Calculated properties

| formula | space group | method | near-Fermi-level density of states (DOS, window half-width ≈ 0.4 eV) [states/eV per atom] | highest spin moment of any atom [μB] | maximum on-site orbital magnetic moment (absolute value) [μB] |
|---|---|---|---|---|---|
| Co2CuAl | Fmmm | PBEsol+SOC | 1.290 | 1.064 | 0.084 |